Calculated properties

BLYP gives the (110) surface of La3ZnIn2 [P4/mmm] (5.3 Å film) a vacuum work function of 1.8 eV.
DFT (LDA) predicts that Au incorporated on the Pt sublattice (AuPt) in a sheet of PtPdTe$_{3}$S (1-in-4 replacement) (remark: doubtful) has a vacuum work function of 4.6 eV.
DFT-PBEsol predicts that the Ba$_{2}$TaO$_{4}$ (001) surface [I4/mmm] (film thickness 6.6 Å) (remark: doubtful) has a vacuum work function of 2.3 eV.
DFT-PBEsol predicts that the CaRhBi$_{2}$ (100) surface [P4/nmm] (film thickness 9.0 Å) has a vacuum work function of 3.7 eV.
hybrid DFT (HSE06) predicts that the HfTiNbN$_{3}$ (11$\bar{2}$0) surface [P3m1] (film thickness 4.6 Å) has a vacuum work function of 3.4 eV.
DFT (LDA) gives the (001) surface of Ba3In2Ge4 [C2/m] (17.4 Å film) a vacuum work function of 3.8 eV.
DFT (r2SCAN) predicts that the (0001) surface of Mg4PdAu2 [R-3m] (21.9 Å film) has a vacuum work function of 3.4 eV.
hybrid DFT (HSE06) gives the Ti$_{3}$Cu$_{4}$Al$_{2}$ (11$\bar{2}$0) surface [P$\bar{3}$m1] (film thickness 4.2 Å) a vacuum work function of 3.9 eV.
DFT (r2SCAN) gives a (110) surface slab of Ca$_{2}$PdAu (film thickness ~10 Å) a vacuum work function of 2.8 eV.
r²SCAN+rVV10 gives the CoNi$_{2}$Au$_{3}$Sn$_{6}$ (100) surface [C2/m] (film thickness 12.7 Å) a vacuum work function of 4.7 eV.
DFT-PBEsol predicts that the Ti$_{4}$AuGaC$_{2}$ (11$\bar{2}$0) surface [P$\bar{6}$m2] (film thickness 4.6 Å) has a vacuum work function of 3.8 eV.
hybrid DFT (HSE06) predicts that a (11$\bar{2}$0) surface slab of ScAuIn (thickness ~9 Å, Mg replacing the outermost In atoms) has a vacuum work function of 4.2 eV.
DFT-PBEsol gives the (10-10) surface of Mg2Ni3P [P63/mmc] (8.5 Å film) a vacuum work function of 4.1 eV.
MS0 gives a (001) surface slab of Ti$_{2}$Rh$_{3}$ (thickness ~8 Å, Ni replacing the outermost Rh atoms) a vacuum work function of 5.0 eV.
r²SCAN+rVV10 predicts that the TaRh$_{3}$ (10$\bar{1}$0) surface [P6$_{3}$/mmc] (film thickness 9.5 Å) has a vacuum work function of 4.5 eV.
HSE06+D3(BJ) gives a 2D form of HfZrTaSe$_{6}$ [R3] (2L) a vacuum work function of 5.0 eV.
DFT-PBEsol gives the (100) surface of Zr2AuGe2 [P4/mbm] (6.8 Å film) a vacuum work function of 3.5 eV.
r²SCAN+SOC gives the MgZr$_{2}$In (100) surface [I4/mmm] (film thickness 8.7 Å) a vacuum work function of 3.8 eV.
DFT-PBEsol gives a (100) surface slab of ZrRu$_{2}$Si$_{2}$ (~8 Å thick, indexed on the ordered crystal's axes, outermost Ru replaced by Ni) a vacuum work function of 4.7 eV.
BEEF-vdW gives the Rb$_{2}$PtTe$_{2}$ (100) surface [Immm] (film thickness 10.0 Å) (remark: doubtful) a vacuum work function of 3.5 eV.
v2-sregTM predicts that the PdNiCu$_{2}$ (11$\bar{2}$0) surface [R$\bar{3}$m] (film thickness 7.8 Å) has a vacuum work function of 4.6 eV.
hybrid DFT (HSE06) gives the CaMgYZn (110) surface [P4mm] (film thickness 10.1 Å) a vacuum work function of 3.2 eV.
optB88-vdW gives the La$_{2}$HfZrPt$_{2}$ (001) surface [Ibam] (film thickness 7.0 Å) a vacuum work function of 3.3 eV.
rVV10 gives the CaRh$_{2}$GeP (100) surface [I4mm] (film thickness 4.0 Å) a vacuum work function of 4.3 eV.